First-principles data

crystal  symmetry  method  optical reflectivity R at 450 nm [%]  optical reflectivity R at 550 nm [%]  optical reflectivity R at 633 nm [%]  optical reflectivity R at 650 nm [%]
cubic CuIr₅S₈  F-43m  r²SCAN  40  33  35  35
orthorhombic Au₂Zn₃  Fdd2  r²SCAN  76  74  72  72
monoclinic CaPt₂Al₃  C2/m  r²SCAN  46  65  70  70
orthorhombic Zr₃Fe₂Co  Cmmm  r²SCAN  50  52  52  52
tetragonal FeNi₄Pt₄  I4/mmm  r²SCAN  66  69  71  71
monoclinic LaRhAu₂  C2/c  r²SCAN  48  50  48  48
La6IrGe2  P-62m  r²SCAN  47  50  53  54
orthorhombic Sr₂InSi₂  Cmmm  r²SCAN  44  36  45  47
tetragonal Ni₅Zn₄Al  P4/mmm  r²SCAN  40  55  62  63
orthorhombic SmZn₂  Imma  r²SCAN  45  53  58  58
Mg4NiGa3  Pmm2  r²SCAN  68  63  67  68
LaRhSi2  P21/m  r²SCAN  43  47  46  47